With PBE+D4, we obtain for Bi$_{3}$SbS$_{4}$Br$_{4}$ (Pm) (remark: doubtful: it includes the strain energy of another functional's geometry) an energy of mixing ΔE$_{mix}$ (reference states: SbSBr and BiSBr, both in space group Pnma) of 0.74 meV/atom.